Simulation summary

## bare Al(111), Cl atom (in Cl5Si2; bonded to Si, and to Al of the surface) of reacted Si2Cl6 (split into Cl5Si2 (on Al) and Cl (on Al)), coverage 0.91 per nm²
RPBE ΔSCF on r²SCAN+rVV10 geometries results
remark: its lab check passed, but had no case like this; other products may be lower
Cl 2p3/2 binding energy (referenced to the Fermi level, calibrated to one measured line): 199.37 eV

## (10$\bar{1}$0) surface of AlN with one NH$_2$ group bound to each outermost aluminum atom and one hydrogen atom to each outermost nitrogen atom, Cl atom (bonded to Si; accepting 2 H bonds from N; one of 2 alike) of intact adsorbed SiCl4, at a coverage of 1.08/nm²
PBEsol ΔSCF on r²SCAN+rVV10 geometries results
remark: its lab check passed, but had no case like this
Cl 2p3/2 binding energy (referenced to the vacuum level of the adsorbate-free surface, calibrated to one measured line): 202.47 eV

## hydroxylated wurtzite ZnO(0001), with 5.6 bridging OH per nm², Cl atom (bonded to Cl) of intact adsorbed Cl2, coverage 0.92 per nm²
HSE06 ΔSCF on r²SCAN+rVV10 geometries results
remark: its lab check passed, but had no case like this; the slab has an unscreened polarization field; partly dissociated, with a bond stretched by over 18%; the slab's own field lowers the top's lines by roughly 0.2 eV against the substrate's; at best metastable, as a reacted form is lower; a bond of the surface opens; less sure, as electrons probably drifted into a level that the hole pulls down
Cl 2p3/2 binding energy (referenced to the vacuum level of the adsorbate-free surface, calibrated to one measured line): 201.89 eV

## clean Si-Co-Si trilayer-terminated CoSi$_2$(111), Cl atom (in Cl2Ga; bonded to Ga, and to Si of the surface) of reacted GaCl3 (split into Cl2Ga (on Co and Si) and Cl (on Co and Si)), at a coverage of 0.91/nm²
RPBE ΔSCF on r²SCAN+rVV10 geometries results
remark: its lab check passed, but had no case like this; other products may be lower
Cl 2p3/2 binding energy (referenced to the Fermi level, calibrated to one measured line): 198.71 eV

## pristine (0001) facet of α-phase Al$_2$O$_3$, Cl atom (in Cl3Si; bonded to Si) of the adsorbed product of the step SiCl3* → SiCl2* + Cl* (earlier: Si2Cl6 dissociates at its bond to SiCl3; SiCl3 = trichlorosilyl), at a coverage of 0.73/nm²
HSE06 ΔSCF on r²SCAN+rVV10 geometries results
remark: its lab check passed, but had no case like this; the product may have lower forms
Cl 2p3/2 binding energy (referenced to the vacuum level of the adsorbate-free surface, calibrated to one measured line): 204.06 eV

## amorphous SiO2 with 4.1 OH per nm², Cl atom (in Cl3Mo; bonded to Mo; accepting an H bond from O; one of 3 alike) of the adsorbed product of the step O-H* + O-MoCl4* → (O)2MoCl3* + HCl (earlier: MoCl5 binds at O-H and loses Cl as HCl), coverage 0.69 per nm²
PBEsol ΔSCF on r²SCAN+rVV10 geometries results
remark: its lab check passed, but had no case like this; one small patch, and a learned potential made the glass; the surface is metastable, as it has a lower form; the product may have lower forms
Cl 2p3/2 binding energy (referenced to the vacuum level of the adsorbate-free surface, calibrated to one measured line): 204.88 eV

## amorphous HfO2 with 6.7 F per nm², Cl atom (in ClF; bonded to F) of reacted ClF3 (split into ClF2 (on Hf) and F (on Hf)), coverage 0.84 per nm²
r²SCAN ΔSCF on r²SCAN+rVV10 geometries results
remark: its lab check passed, but had no case like this; one small patch, and a learned potential made the glass; the surface is metastable, as it has a lower form; other products may be lower; less sure, as electrons probably drifted into a level that the hole pulls down
Cl 2p3/2 binding energy (referenced to the vacuum level of the adsorbate-free surface, calibrated to one measured line): 206.26 eV

## amorphous Si$_2$N$_2$O terminated with 1.7 NH$_2$, 3.4 OH and 3.4 NH per nm², Cl atom (bonded to Al; accepting 2 H bonds from O) of intact adsorbed AlMe2Cl, at a coverage of 0.85/nm²
r²SCAN ΔSCF on r²SCAN+rVV10 geometries results
remark: its lab check passed, but had no case like this; one small patch, and a learned potential made the glass; the surface is metastable, as it has a lower form
Cl 2p3/2 binding energy (referenced to the vacuum level of the adsorbate-free surface, calibrated to one measured line): 203.94 eV